Calculated properties

[r2SCAN+DMFT at 600 K] manganese mononitride [No. 216]: proportion of the DMFT states at the poorer bandgap edge belonging to one kind of magnetic ion = 0.00 %
[PBEsol+DMFT at 600 K] iron orthosilicate olivine: proportion of the DMFT states at the poorer bandgap edge belonging to one kind of magnetic ion = 0.00 %
[PBEsol+DMFT at 600 K] Ca5Co3Si4O16 [No. 2]: proportion of the DMFT states at the poorer bandgap edge belonging to one kind of magnetic ion = 56 %, mean persistent Co moment (DMFT) = 2.89 μ_B
[PBEsol+DMFT at 600 K] perovskite CaMoO3: proportion of the DMFT states at the poorer bandgap edge belonging to one kind of magnetic ion = 0.00 %
[PBEsol+DMFT at 600 K] Fe5(PO4)4 [No. 2], double counting: following, bands: pbesol, kelvin: 600: proportion of the DMFT states at the poorer bandgap edge belonging to one kind of magnetic ion = 85 %
[r2SCAN+DMFT at 600 K] CdNi2TeO6 [No. 146]: proportion of the DMFT states at the poorer bandgap edge belonging to one kind of magnetic ion = 0.00 %
[PBEsol+DMFT at 600 K] wolframite nickel tungstate: proportion of the DMFT states at the poorer bandgap edge belonging to one kind of magnetic ion = 4 %
[PBEsol+DMFT at 600 K] Ni5(SeO3)4Br2 [No. 2]: proportion of the DMFT states at the poorer bandgap edge belonging to one kind of magnetic ion = 43 %
[r2SCAN+DMFT at 600 K] ZnNi2O4 (zinc nickel oxide) [No. 88]: proportion of the DMFT states at the poorer bandgap edge belonging to one kind of magnetic ion = 54 %
[PBEsol+DMFT at 600 K] CoPt3O6 [Cmmm]: proportion of the DMFT states at the poorer bandgap edge belonging to one kind of magnetic ion = 0.00 %
[r2SCAN+DMFT at 600 K] orthorhombic perovskite ScVO3: proportion of the DMFT states at the poorer bandgap edge belonging to one kind of magnetic ion = 85 %
[PBEsol+DMFT at 600 K] spinel iron orthogermanate: proportion of the DMFT states at the poorer bandgap edge belonging to one kind of magnetic ion = 0.00 %